According to rev-vdW-DF2//r2SCAN+rVV10, the reaction H(g) → H(surface) on Ge(110) with a full top-site H termination (one H per top Ge atom) after adsorbing 1.5 H per nm² (cell area 1.36 nm²) (remark: r2SCAN+rVV10 missed its lab check on metals; a rebuilt layer, which a real surface needn't reach) has an average reaction energy from zero to this coverage of -2.11 eV.